Relaxed structures from a DFT study of the ligand transfer F* + SiBr4 → Br* + SiFBr3, which hands Br to a top Mg atom (originally bonded to 5 F) on MgF2(110)

They can include metastable forms and reference structures, such as a clean host or a free molecule. Learned potentials proposed many of the starting structures, and made any amorphous part.

A slab (Br4F96Mg48Si), relaxed in r2SCAN+rVV10 with the first 40 atoms held:
149
Lattice="13.0206 0 0 6.5103 12.1487 0 0 0 27.5" pbc="T T F"
F 0.002 -0.001 6
F 6.512 -0.001 6
F 6.512 3.036 6
F 13.023 3.036 6
F 6.512 6.074 6
F 13.022 6.073 6
F 6.512 9.111 6
F 13.022 9.111 6
Mg 6.51 1.518 7.135
Mg 13.02 1.518 7.135
Mg 6.51 4.555 7.135
Mg 13.02 4.555 7.135
Mg 6.51 7.592 7.135
Mg 13.02 7.592 7.135
Mg 6.51 10.629 7.135
Mg 13.02 10.629 7.135
F 2.028 1.517 7.167
F 4.482 1.518 7.162
F 8.538 1.517 7.167
F 10.992 1.518 7.162
F 4.481 4.555 7.162
F 8.538 4.554 7.167
F 10.992 4.554 7.162
F 15.048 4.555 7.167
F 4.481 7.592 7.162
F 8.538 7.591 7.167
F 10.992 7.591 7.162
F 15.048 7.592 7.167
F 8.538 10.629 7.167
F 10.992 10.629 7.162
F 15.048 10.629 7.167
F 17.503 10.629 7.162
Mg 3.255 -0.001 7.346
Mg 9.765 -0.001 7.346
Mg 3.255 3.036 7.346
Mg 9.765 3.036 7.346
Mg 3.255 6.074 7.346
Mg 9.765 6.073 7.346
Mg 9.765 9.11 7.346
Mg 16.275 9.111 7.346
F -0.001 -0.001 8.55
F 13.019 3.037 8.55
F 6.508 6.073 8.55
F 13.019 6.073 8.549
F 6.509 9.111 8.549
F 13.019 9.111 8.55
F 6.508 -0.001 8.55
F 6.508 3.036 8.55
F 3.256 0.006 9.267
F 3.256 3.03 9.267
F 9.765 3.037 9.258
F 3.256 6.067 9.257
F 9.766 6.072 9.256
F 9.767 9.117 9.257
F 16.277 9.112 9.256
F 16.276 12.147 9.258
Mg -0.001 -0.001 10.531
Mg 6.509 -0.001 10.532
F 1.296 1.518 10.543
F 5.214 1.518 10.544
F 7.81 1.518 10.529
Mg 9.765 1.518 10.529
F 11.72 1.518 10.528
Mg 6.51 3.037 10.532
Mg 13.02 3.037 10.531
Mg 3.256 4.548 10.543
F 5.214 4.556 10.538
F 7.81 4.556 10.531
Mg 9.765 4.555 10.53
F 11.72 4.557 10.53
F 14.318 4.555 10.537
Mg 6.51 6.074 10.532
Mg 13.021 6.074 10.531
F 5.212 7.593 10.53
F 7.809 7.592 10.528
Mg 9.765 7.592 10.522
F 11.722 7.592 10.53
F 14.319 7.592 10.528
Mg 16.276 7.593 10.522
Mg 6.511 9.111 10.531
Mg 13.021 9.11 10.532
F 7.808 10.629 10.538
Mg 9.766 10.637 10.543
F 11.724 10.628 10.538
F 14.32 10.629 10.531
Mg 16.276 10.63 10.53
F 18.231 10.628 10.53
Mg 3.255 1.518 10.566
F 9.764 0 11.806
F 3.26 3.044 11.832
F 9.764 3.035 11.805
F 9.765 6.074 11.803
F 16.276 6.085 11.795
F 9.765 9.099 11.795
F 16.275 9.11 11.803
F 9.771 12.14 11.832
F 6.528 3.038 12.516
F 12.996 3.043 12.512
F 6.52 6.08 12.518
F 13.011 6.08 12.517
F 6.502 9.105 12.517
F 13.032 9.105 12.518
F 13.038 12.146 12.516
F 19.506 12.142 12.512
Mg 9.767 -0.001 13.715
Mg 9.766 3.036 13.715
Mg 3.261 6.08 13.699
Mg 9.764 6.072 13.713
Mg 9.77 9.105 13.699
Mg 16.274 9.111 13.713
F 2.01 1.517 13.834
Mg 3.252 3.037 13.772
Mg 9.765 12.147 13.771
F 4.492 1.518 13.894
Mg 6.507 1.518 13.914
F 8.539 1.517 13.913
F 10.991 1.518 13.907
Mg 13.023 1.517 13.916
F 4.491 4.574 13.869
Mg 6.508 4.558 13.924
F 8.538 4.554 13.906
F 10.99 4.556 13.906
Mg 13.019 4.557 13.919
F 15.041 4.579 13.872
F 4.485 7.598 13.904
Mg 6.512 7.594 13.934
F 8.54 7.59 13.905
F 10.995 7.587 13.904
Mg 13.023 7.59 13.935
F 15.051 7.593 13.905
Mg 6.509 10.627 13.92
F 8.53 10.605 13.872
F 11.002 10.61 13.869
Mg 13.018 10.626 13.925
F 15.048 10.631 13.907
F 17.501 10.627 13.906
F 6.508 0 15.065
F 6.51 3.035 15.065
F 13.022 3.037 15.06
F 6.512 6.072 15.072
F 13.025 6.068 15.072
F 6.517 9.115 15.072
F 13.023 9.112 15.072
F 6.51 12.147 15.061
Br 2.988 3.306 16.66
Br 9.506 11.874 16.66
Si 3.715 1.517 17.755
Br 5.867 1.521 17.937
Br 2.742 1.515 19.71

A slab (Br4F96Mg48Si), relaxed in r2SCAN+rVV10 with the first 40 atoms held:
149
Lattice="13.0206 0 0 6.5103 12.1487 0 0 0 27.5" pbc="T T F"
F 0.002 -0.001 6
F 6.512 -0.001 6
F 6.512 3.036 6
F 13.023 3.036 6
F 6.512 6.074 6
F 13.022 6.073 6
F 6.512 9.111 6
F 13.022 9.111 6
Mg 6.51 1.518 7.135
Mg 13.02 1.518 7.135
Mg 6.51 4.555 7.135
Mg 13.02 4.555 7.135
Mg 6.51 7.592 7.135
Mg 13.02 7.592 7.135
Mg 6.51 10.629 7.135
Mg 13.02 10.629 7.135
F 2.028 1.517 7.167
F 4.482 1.518 7.162
F 8.538 1.517 7.167
F 10.992 1.518 7.162
F 4.481 4.555 7.162
F 8.538 4.554 7.167
F 10.992 4.554 7.162
F 15.048 4.555 7.167
F 4.481 7.592 7.162
F 8.538 7.591 7.167
F 10.992 7.591 7.162
F 15.048 7.592 7.167
F 8.538 10.629 7.167
F 10.992 10.629 7.162
F 15.048 10.629 7.167
F 17.503 10.629 7.162
Mg 3.255 -0.001 7.346
Mg 9.765 -0.001 7.346
Mg 3.255 3.036 7.346
Mg 9.765 3.036 7.346
Mg 3.255 6.074 7.346
Mg 9.765 6.073 7.346
Mg 9.765 9.11 7.346
Mg 16.275 9.111 7.346
F 13.015 0 8.549
F 13.016 3.037 8.549
F 13.016 6.075 8.549
F 6.505 9.111 8.549
F 13.015 9.111 8.549
F 6.505 -0.001 8.55
F 6.505 3.037 8.55
F 6.504 6.074 8.55
F 9.774 0.008 9.261
F 3.265 3.036 9.257
F 9.776 3.036 9.269
F 3.264 6.076 9.257
F 9.774 6.064 9.261
F 9.774 9.11 9.258
F 16.284 9.111 9.257
F 9.776 12.147 9.258
Mg 0.004 -0.001 10.528
Mg 6.515 0 10.531
F 1.304 1.515 10.516
Mg 3.26 1.517 10.53
F 5.216 1.518 10.543
F 7.811 1.517 10.528
Mg 6.517 3.037 10.533
Mg 13.028 3.037 10.527
Mg 3.259 4.557 10.529
F 5.215 4.556 10.543
F 7.81 4.555 10.528
F 14.325 4.559 10.515
Mg 6.515 6.074 10.531
Mg 13.025 6.075 10.528
F 5.214 7.593 10.544
F 7.81 7.594 10.521
Mg 9.766 7.589 10.526
F 11.726 7.592 10.541
F 14.323 7.594 10.519
Mg 16.279 7.594 10.531
Mg 6.514 9.112 10.532
Mg 13.024 9.111 10.531
F 7.813 10.629 10.519
Mg 9.768 10.628 10.532
F 11.726 10.629 10.544
F 14.32 10.627 10.521
Mg 16.278 10.632 10.527
F 18.235 10.63 10.541
Mg 9.768 1.525 10.558
F 11.728 1.519 10.552
Mg 9.768 4.546 10.558
F 11.728 4.554 10.552
F 3.248 3.037 11.803
F 9.743 3.035 11.848
F 9.75 6.085 11.806
F 16.271 6.075 11.805
F 9.755 9.108 11.805
F 16.267 9.112 11.804
F 9.762 12.147 11.805
F 16.263 12.136 11.807
F 6.529 3.037 12.519
F 13.079 3.037 12.503
F 6.53 6.077 12.516
F 13.06 6.085 12.51
F 6.532 9.113 12.517
F 13.045 9.108 12.516
F 6.549 12.137 12.51
F 13.042 12.145 12.515
Mg 9.781 0 13.719
Mg 3.263 3.036 13.712
Mg 3.27 6.076 13.717
Mg 9.78 6.072 13.717
Mg 9.766 9.107 13.716
Mg 16.275 9.114 13.716
Mg 9.781 12.145 13.716
F 11.025 1.5 13.81
Mg 9.781 3.035 13.805
F 11.024 4.571 13.808
F 2.044 1.516 13.917
F 4.494 1.521 13.883
Mg 6.522 1.514 13.924
F 8.547 1.499 13.934
Mg 13.037 1.513 13.901
F 4.494 4.552 13.883
Mg 6.524 4.558 13.924
F 8.548 4.571 13.932
Mg 13.035 4.561 13.902
F 15.063 4.557 13.92
F 4.489 7.601 13.881
Mg 6.514 7.598 13.922
F 8.544 7.587 13.922
F 11.002 7.597 13.891
Mg 13.029 7.589 13.934
F 15.059 7.589 13.923
Mg 6.52 10.631 13.936
F 8.55 10.631 13.924
F 11 10.619 13.878
Mg 13.027 10.623 13.921
F 15.056 10.635 13.924
F 17.512 10.623 13.893
F 13.01 3.037 15.043
F 13.017 0.011 15.062
F 6.51 3.036 15.064
F 6.464 6.082 15.063
F 13.006 6.064 15.062
F 6.513 9.109 15.07
F 13.026 9.111 15.068
F 12.967 12.138 15.061
Br 10.49 3.052 16.636
Br 7.609 1.201 17.693
Br 7.567 4.815 17.737
Si 8.755 3.018 18.052
Br 9.624 3.005 20.065

A slab (Br4F96Mg48Si), relaxed in r2SCAN+rVV10 with the first 40 atoms held:
149
Lattice="13.0206 0 0 6.5103 12.1487 0 0 0 27.5" pbc="T T F"
F 0.002 -0.001 6
F 6.512 -0.001 6
F 6.512 3.036 6
F 13.023 3.036 6
F 6.512 6.074 6
F 13.022 6.073 6
F 6.512 9.111 6
F 13.022 9.111 6
Mg 6.51 1.518 7.135
Mg 13.02 1.518 7.135
Mg 6.51 4.555 7.135
Mg 13.02 4.555 7.135
Mg 6.51 7.592 7.135
Mg 13.02 7.592 7.135
Mg 6.51 10.629 7.135
Mg 13.02 10.629 7.135
F 2.028 1.517 7.167
F 4.482 1.518 7.162
F 8.538 1.517 7.167
F 10.992 1.518 7.162
F 4.481 4.555 7.162
F 8.538 4.554 7.167
F 10.992 4.554 7.162
F 15.048 4.555 7.167
F 4.481 7.592 7.162
F 8.538 7.591 7.167
F 10.992 7.591 7.162
F 15.048 7.592 7.167
F 8.538 10.629 7.167
F 10.992 10.629 7.162
F 15.048 10.629 7.167
F 17.503 10.629 7.162
Mg 3.255 -0.001 7.346
Mg 9.765 -0.001 7.346
Mg 3.255 3.036 7.346
Mg 9.765 3.036 7.346
Mg 3.255 6.074 7.346
Mg 9.765 6.073 7.346
Mg 9.765 9.11 7.346
Mg 16.275 9.111 7.346
F 6.507 0 8.546
F 13.019 3.046 8.531
F 13.018 6.075 8.548
F 13.021 9.102 8.532
F 6.509 12.147 8.545
F 6.506 3.038 8.55
F 6.506 6.074 8.556
F 6.509 9.109 8.551
F 3.257 0 9.253
F 9.766 -0.001 9.254
F 3.246 3.054 9.264
F 9.776 3.054 9.264
F 9.787 6.074 9.278
F 16.258 6.073 9.277
F 9.776 9.093 9.265
F 16.268 9.091 9.264
Mg 6.509 0.01 10.529
F 1.301 1.503 10.497
Mg 3.259 1.519 10.523
F 5.214 1.522 10.527
F 7.807 1.52 10.523
Mg 9.761 1.519 10.521
F 11.719 1.502 10.5
Mg 6.511 3.043 10.536
Mg 13.02 3.013 10.475
F 5.211 4.556 10.542
F 7.808 4.556 10.538
Mg 6.51 6.073 10.548
Mg 13.02 6.073 10.505
F 5.211 7.589 10.541
F 7.81 7.588 10.54
Mg 6.513 9.103 10.537
Mg 13.021 9.136 10.476
F 7.808 10.626 10.527
Mg 9.762 10.628 10.522
F 11.72 10.644 10.5
F 14.322 10.644 10.498
Mg 16.281 10.628 10.522
F 18.235 10.625 10.529
Mg 6.511 12.137 10.527
Mg 3.258 4.567 10.577
Mg 9.763 4.567 10.577
F 11.734 4.553 10.563
F 14.308 4.554 10.559
Mg 9.764 7.58 10.577
F 11.735 7.594 10.564
F 14.31 7.594 10.56
Mg 16.279 7.581 10.576
F 3.253 -0.001 11.801
F 9.766 0 11.799
F 3.258 3.014 11.808
F 9.759 3.013 11.807
F 9.759 9.133 11.807
F 16.282 9.132 11.806
F 3.266 6.075 11.87
F 9.753 6.073 11.872
F 13.021 2.929 12.435
F 13.024 9.219 12.437
F 6.51 0.014 12.516
F 6.516 3.04 12.522
F 6.513 6.074 12.531
F 13.021 6.073 12.537
F 6.517 9.106 12.523
F 6.512 12.135 12.516
Mg 3.255 3.036 13.722
Mg 9.762 3.034 13.721
Mg 13.02 4.439 13.674
F 11.057 4.524 13.738
F 14.986 4.526 13.736
F 11.057 7.622 13.736
F 14.987 7.621 13.737
Mg 13.022 7.706 13.672
Mg 9.764 9.111 13.721
Mg 16.278 9.111 13.72
Mg 9.767 12.147 13.714
Mg 16.278 12.147 13.712
F 2.025 1.515 13.91
F 4.482 1.512 13.905
Mg 6.509 1.53 13.939
F 8.541 1.508 13.902
F 10.999 1.515 13.909
Mg 13.022 1.479 13.926
F 4.464 4.54 13.924
F 8.559 4.54 13.928
Mg 9.797 6.073 13.871
Mg 16.248 6.074 13.871
F 4.464 7.607 13.924
F 8.559 7.607 13.928
Mg 6.513 10.615 13.94
F 8.542 10.635 13.904
F 10.998 10.631 13.909
F 15.045 10.631 13.911
F 17.504 10.633 13.899
Mg 13.022 10.667 13.928
Mg 6.512 4.559 13.95
Mg 6.511 7.586 13.951
F 13.023 3.082 14.977
F 13.022 9.063 14.977
F 6.509 0.009 15.08
F 6.513 3.037 15.077
F 6.511 6.073 15.081
F 13.025 6.071 15.132
F 6.51 9.107 15.078
F 6.513 12.138 15.079
Br 10.547 6.079 16.54
Br 15.506 6.072 16.538
Si 13.023 6.077 16.827
Br 13.025 4.214 17.978
Br 13.03 7.943 17.969

A slab (Br4F96Mg48Si), relaxed in r2SCAN+rVV10 with the first 40 atoms held:
149
Lattice="13.0206 0 0 6.5103 12.1487 0 0 0 27.5" pbc="T T F"
F 0.002 -0.001 6
F 6.512 -0.001 6
F 6.512 3.036 6
F 13.023 3.036 6
F 6.512 6.074 6
F 13.022 6.073 6
F 6.512 9.111 6
F 13.022 9.111 6
Mg 6.51 1.518 7.135
Mg 13.02 1.518 7.135
Mg 6.51 4.555 7.135
Mg 13.02 4.555 7.135
Mg 6.51 7.592 7.135
Mg 13.02 7.592 7.135
Mg 6.51 10.629 7.135
Mg 13.02 10.629 7.135
F 2.028 1.517 7.167
F 4.482 1.518 7.162
F 8.538 1.517 7.167
F 10.992 1.518 7.162
F 4.481 4.555 7.162
F 8.538 4.554 7.167
F 10.992 4.554 7.162
F 15.048 4.555 7.167
F 4.481 7.592 7.162
F 8.538 7.591 7.167
F 10.992 7.591 7.162
F 15.048 7.592 7.167
F 8.538 10.629 7.167
F 10.992 10.629 7.162
F 15.048 10.629 7.167
F 17.503 10.629 7.162
Mg 3.255 -0.001 7.346
Mg 9.765 -0.001 7.346
Mg 3.255 3.036 7.346
Mg 9.765 3.036 7.346
Mg 3.255 6.074 7.346
Mg 9.765 6.073 7.346
Mg 9.765 9.11 7.346
Mg 16.275 9.111 7.346
F 6.508 0 8.547
F 6.509 3.036 8.549
F 6.508 6.073 8.548
F 6.509 9.112 8.546
F 13.02 9.11 8.545
F 13.019 0.004 8.551
F 13.019 3.036 8.568
F 13.019 6.069 8.55
F 3.245 0.002 9.256
F 9.776 0.003 9.257
F 3.245 3.04 9.259
F 9.776 3.038 9.26
F 9.776 6.068 9.258
F 16.266 6.074 9.265
F 9.765 9.11 9.255
F 16.276 9.104 9.261
Mg 6.509 0.003 10.53
Mg 3.255 1.517 10.529
F 5.212 1.518 10.525
F 7.81 1.52 10.526
Mg 9.765 1.521 10.531
Mg 6.51 3.036 10.532
Mg 3.255 4.557 10.548
F 5.214 4.551 10.532
F 7.811 4.551 10.524
Mg 9.765 4.554 10.536
Mg 6.51 6.07 10.529
Mg 13.019 6.078 10.524
F 5.215 7.589 10.535
F 7.811 7.588 10.519
Mg 9.765 7.591 10.526
F 11.72 7.597 10.521
F 14.315 7.596 10.538
Mg 6.51 9.106 10.523
Mg 13.02 9.118 10.521
F 7.81 10.627 10.524
Mg 9.765 10.628 10.527
F 11.72 10.635 10.518
F 14.317 10.636 10.524
Mg 16.276 10.627 10.531
F 18.235 10.627 10.527
Mg 6.509 12.144 10.528
F 1.293 1.521 10.564
F 11.726 1.524 10.563
Mg 13.02 3.036 10.572
F 11.724 4.547 10.56
F 14.311 4.549 10.57
Mg 16.276 7.592 10.561
F 9.76 0.006 11.793
F 3.263 3.02 11.799
F 9.76 3.039 11.814
F 3.265 6.066 11.817
F 9.759 6.077 11.803
F 9.765 9.109 11.801
F 16.278 9.13 11.811
F 9.774 12.141 11.801
F 6.5 0.014 12.517
F 6.524 3.029 12.519
F 6.543 6.056 12.512
F 12.98 6.097 12.5
F 6.538 9.096 12.502
F 12.989 9.147 12.499
F 6.511 12.123 12.508
F 13.001 3.029 12.632
Mg 9.764 0 13.699
Mg 3.236 3.032 13.711
Mg 9.777 3.04 13.731
Mg 9.763 6.079 13.713
Mg 9.763 9.109 13.712
Mg 16.274 9.11 13.745
Mg 9.767 12.14 13.712
F 15.022 4.546 13.798
Mg 3.254 6.074 13.757
F 4.5 7.596 13.811
F 15.027 7.609 13.782
Mg 13.02 1.435 13.93
F 2.011 1.494 13.852
F 4.471 1.516 13.918
Mg 6.508 1.525 13.938
F 8.548 1.523 13.914
F 11.005 1.508 13.875
F 4.482 4.524 13.863
Mg 6.501 4.547 13.927
F 8.546 4.557 13.925
F 11.007 4.573 13.882
Mg 13.027 4.639 13.918
Mg 6.503 7.571 13.907
F 8.536 7.588 13.91
F 10.992 7.599 13.896
Mg 13.024 7.644 13.88
Mg 6.506 10.578 13.908
F 8.537 10.618 13.891
F 10.991 10.628 13.909
F 17.506 10.638 13.867
Mg 13.021 10.651 13.925
F 15.04 10.651 13.875
F 13.063 6.162 15.047
F 6.512 0.009 15.075
F 6.514 3.039 15.078
F 6.471 6.067 15.068
F 6.497 9.075 15.062
F 13.033 9.131 15.059
F 6.508 12.068 15.06
F 16.228 6.118 15.835
Br 13.058 3.048 15.941
Br 16.24 9.072 16.668
Si 16.209 6.937 17.227
Br 14.385 6.415 18.245
Br 4.988 6.393 18.285

A slab (Br4F96Mg48Si), relaxed in r2SCAN+rVV10 with the first 40 atoms held:
149
Lattice="13.0206 0 0 6.5103 12.1487 0 0 0 27.5" pbc="T T F"
F 0.002 -0.001 6
F 6.512 -0.001 6
F 6.512 3.036 6
F 13.023 3.036 6
F 6.512 6.074 6
F 13.022 6.073 6
F 6.512 9.111 6
F 13.022 9.111 6
Mg 6.51 1.518 7.135
Mg 13.02 1.518 7.135
Mg 6.51 4.555 7.135
Mg 13.02 4.555 7.135
Mg 6.51 7.592 7.135
Mg 13.02 7.592 7.135
Mg 6.51 10.629 7.135
Mg 13.02 10.629 7.135
F 2.028 1.517 7.167
F 4.482 1.518 7.162
F 8.538 1.517 7.167
F 10.992 1.518 7.162
F 4.481 4.555 7.162
F 8.538 4.554 7.167
F 10.992 4.554 7.162
F 15.048 4.555 7.167
F 4.481 7.592 7.162
F 8.538 7.591 7.167
F 10.992 7.591 7.162
F 15.048 7.592 7.167
F 8.538 10.629 7.167
F 10.992 10.629 7.162
F 15.048 10.629 7.167
F 17.503 10.629 7.162
Mg 3.255 -0.001 7.346
Mg 9.765 -0.001 7.346
Mg 3.255 3.036 7.346
Mg 9.765 3.036 7.346
Mg 3.255 6.074 7.346
Mg 9.765 6.073 7.346
Mg 9.765 9.11 7.346
Mg 16.275 9.111 7.346
F 6.505 0 8.547
F 6.503 3.036 8.548
F 6.504 6.072 8.547
F 13.016 6.068 8.55
F 6.503 9.111 8.545
F 13.014 9.11 8.545
F 13.017 0.005 8.55
F 13.016 3.037 8.568
F 3.256 0.011 9.267
F 9.786 0.005 9.256
F 3.257 3.029 9.268
F 9.788 3.037 9.261
F 3.255 6.065 9.258
F 9.786 6.065 9.255
F 9.777 9.119 9.253
F 16.287 9.108 9.254
Mg 6.519 0.002 10.527
F 7.816 1.521 10.508
Mg 9.771 1.519 10.538
Mg 6.518 3.038 10.528
Mg 3.259 4.549 10.541
F 5.217 4.555 10.543
F 7.816 4.555 10.51
Mg 9.77 4.552 10.54
Mg 6.517 6.071 10.529
Mg 13.028 6.079 10.526
F 5.214 7.585 10.534
F 7.811 7.59 10.505
Mg 9.768 7.593 10.514
F 11.727 7.593 10.535
F 14.323 7.598 10.511
Mg 16.279 7.59 10.526
Mg 6.513 9.105 10.523
Mg 13.024 9.115 10.523
F 7.81 10.622 10.518
Mg 9.768 10.638 10.542
F 11.728 10.636 10.542
F 14.325 10.628 10.502
Mg 16.279 10.627 10.521
F 18.235 10.626 10.533
Mg 6.518 12.143 10.525
F 1.297 1.524 10.563
Mg 3.26 1.519 10.572
F 5.219 1.519 10.554
F 11.731 1.523 10.577
Mg 13.027 3.037 10.571
F 11.731 4.552 10.579
F 14.318 4.551 10.552
F 9.748 3.035 11.815
F 3.248 3.054 11.83
F 9.74 6.084 11.793
F 16.269 6.08 11.801
F 9.76 9.097 11.784
F 16.273 9.111 11.799
F 9.752 12.139 11.828
F 16.251 12.136 11.794
F 6.583 0.004 12.508
F 6.566 3.048 12.509
F 6.549 6.066 12.516
F 13.063 6.108 12.505
F 6.517 9.08 12.505
F 13.059 9.128 12.504
F 6.527 12.112 12.502
F 13.045 3.044 12.627
Mg 9.822 3.035 13.736
Mg 3.259 6.077 13.708
Mg 9.769 6.083 13.702
Mg 9.78 9.108 13.69
Mg 16.291 9.111 13.71
Mg 16.28 12.138 13.702
F 4.518 1.519 13.785
F 11.026 1.475 13.786
Mg 3.279 3.034 13.767
F 11.025 4.595 13.782
F 11.019 10.608 13.824
Mg 9.776 12.141 13.773
Mg 13.036 1.434 13.906
F 2.017 1.532 13.868
Mg 6.531 1.526 13.904
F 8.574 1.523 13.949
Mg 6.536 4.549 13.927
F 8.575 4.547 13.946
F 4.501 4.576 13.875
Mg 13.032 4.641 13.919
F 15.048 4.566 13.92
F 4.494 7.586 13.888
Mg 6.521 7.571 13.931
F 8.549 7.593 13.913
F 11.007 7.598 13.862
Mg 13.033 7.645 13.909
F 15.062 7.606 13.905
Mg 6.53 10.578 13.901
F 8.542 10.592 13.855
F 15.06 10.628 13.927
F 17.517 10.623 13.876
Mg 13.026 10.651 13.917
F 6.473 0.019 15.062
F 6.509 3.029 15.062
F 6.515 6.059 15.074
F 13.027 6.152 15.055
F 6.501 9.086 15.068
F 13.015 9.145 15.067
F 6.551 12.074 15.052
F 3.306 0.022 15.853
Br 12.784 3.033 15.917
Br 3.619 2.943 16.724
Si 3.394 0.819 17.257
Br 5.151 0.092 18.279
Br 1.552 0.428 18.306

A slab (BrF95Mg48), relaxed in r2SCAN+rVV10 with the first 40 atoms held:
144
Lattice="13.0206 0 0 6.5103 12.1487 0 0 0 27.5" pbc="T T F"
F 0.002 -0.001 6
F 6.512 -0.001 6
F 6.512 3.036 6
F 13.023 3.036 6
F 6.512 6.074 6
F 13.022 6.073 6
F 6.512 9.111 6
F 13.022 9.111 6
Mg 6.51 1.518 7.135
Mg 13.02 1.518 7.135
Mg 6.51 4.555 7.135
Mg 13.02 4.555 7.135
Mg 6.51 7.592 7.135
Mg 13.02 7.592 7.135
Mg 6.51 10.629 7.135
Mg 13.02 10.629 7.135
F 2.028 1.517 7.167
F 4.482 1.518 7.162
F 8.538 1.517 7.167
F 10.992 1.518 7.162
F 4.481 4.555 7.162
F 8.538 4.554 7.167
F 10.992 4.554 7.162
F 15.048 4.555 7.167
F 4.481 7.592 7.162
F 8.538 7.591 7.167
F 10.992 7.591 7.162
F 15.048 7.592 7.167
F 8.538 10.629 7.167
F 10.992 10.629 7.162
F 15.048 10.629 7.167
F 17.503 10.629 7.162
Mg 3.255 -0.001 7.346
Mg 9.765 -0.001 7.346
Mg 3.255 3.036 7.346
Mg 9.765 3.036 7.346
Mg 3.255 6.074 7.346
Mg 9.765 6.073 7.346
Mg 9.765 9.11 7.346
Mg 16.275 9.111 7.346
F 6.508 0 8.548
F 6.508 3.036 8.549
F 6.508 6.073 8.548
F 6.509 9.112 8.545
F 13.019 9.11 8.546
F 13.019 0.004 8.551
F 13.019 3.036 8.568
F 13.019 6.068 8.551
F 3.246 0.004 9.258
F 9.776 0.005 9.259
F 3.246 3.036 9.262
F 9.776 3.036 9.262
F 9.776 6.068 9.259
F 16.267 6.068 9.259
F 9.766 9.11 9.256
F 16.276 9.111 9.256
Mg 6.51 0.003 10.531
Mg 3.255 1.519 10.54
F 5.211 1.52 10.529
F 7.809 1.52 10.527
Mg 9.765 1.519 10.54
Mg 6.51 3.036 10.534
Mg 3.255 4.553 10.54
F 5.211 4.553 10.529
F 7.809 4.553 10.527
Mg 9.765 4.553 10.54
Mg 6.51 6.07 10.531
Mg 13.02 6.078 10.527
F 5.212 7.589 10.524
F 7.809 7.588 10.521
Mg 9.765 7.591 10.53
F 11.722 7.596 10.526
F 14.319 7.595 10.526
Mg 16.276 7.592 10.529
Mg 6.51 9.106 10.524
Mg 13.021 9.116 10.524
F 7.809 10.626 10.525
Mg 9.766 10.629 10.529
F 11.722 10.633 10.523
F 14.319 10.634 10.522
Mg 16.276 10.63 10.53
F 18.232 10.626 10.527
Mg 6.51 12.144 10.527
F 1.294 1.523 10.564
F 11.726 1.523 10.565
Mg 13.02 3.036 10.573
F 11.726 4.549 10.565
F 14.315 4.55 10.565
F 3.262 3.036 11.814
F 9.758 3.036 11.815
F 3.266 6.078 11.803
F 9.757 6.077 11.804
F 9.765 9.111 11.8
F 16.276 9.111 11.8
F 9.775 12.143 11.803
F 16.268 12.144 11.804
F 6.509 0.01 12.514
F 6.51 3.037 12.517
F 6.509 6.062 12.514
F 13.019 6.101 12.503
F 6.511 9.087 12.503
F 13.021 9.134 12.503
F 6.508 12.12 12.503
F 13.019 3.036 12.626
Mg 3.235 3.036 13.734
Mg 9.78 3.036 13.734
Mg 3.259 6.079 13.716
Mg 9.765 6.079 13.718
Mg 9.765 9.111 13.713
Mg 16.275 9.111 13.713
Mg 9.768 12.142 13.717
Mg 16.275 12.143 13.717
F 2.013 1.498 13.849
F 15.034 4.575 13.848
Mg 13.02 1.437 13.929
F 4.471 1.521 13.913
Mg 6.509 1.525 13.937
F 8.548 1.52 13.911
F 11.006 1.502 13.856
Mg 6.51 4.547 13.937
F 4.472 4.551 13.913
F 8.548 4.553 13.912
F 11.006 4.571 13.857
Mg 13.021 4.635 13.929
F 4.484 7.592 13.894
Mg 6.511 7.571 13.928
F 8.538 7.59 13.895
F 10.993 7.602 13.878
Mg 13.021 7.641 13.906
F 15.049 7.601 13.877
Mg 6.51 10.58 13.906
F 8.538 10.62 13.877
F 10.994 10.63 13.895
F 15.047 10.631 13.895
F 17.503 10.619 13.878
Mg 13.021 10.65 13.928
F 13.021 6.152 15.05
F 6.511 0.009 15.068
F 6.51 3.036 15.072
F 6.509 6.063 15.067
F 6.512 9.084 15.059
F 13.022 9.137 15.059
F 6.508 12.069 15.05
Br 13.037 3.036 15.926
